DFT results

Task: estimate the r²SCAN result for the La-Mg-Ag compound LaMgAg [P-62m].
Answer: net magnetization 0.0 μB/atom

Q: What does r²SCAN give for wurtzite MgS [P63mc]?
A: The net magnetization is 0.0 μB/atom.